DFT results

r2SCAN+rVV10 gives HgCu$_2$GeTe$_3$S (Cm) a mass per unit volume of 6.54 g cm⁻³, a ΔE vs. competing phases of 36 meV atom⁻¹ and a cohesion energy of 3.12 eV/atom. r2SCAN gives BePt$_2$V (P4/mmm) a mass per unit volume of 14.53 g cm⁻³, a ΔE vs. competing phases of 4 meV atom⁻¹, a cohesion energy of 5.70 eV/atom and a DOS at E$_F$ of 0.31 per eV per atom. r2SCAN predicts that magnesium silver antimonide (I$\bar{4}$c2) has a mass per unit volume of 6.29 g cm⁻³, a ΔE vs. competing phases of 24 meV atom⁻¹ and a cohesion energy of 2.63 eV/atom. r2SCAN predicts that MnCu8 (I4/mmm) has a mass per unit volume of 8.78 g cm⁻³, a ΔE vs. competing phases of 20 meV atom⁻¹, a cohesion energy of 3.82 eV/atom and a DOS at E$_F$ of 0.36 per eV per atom.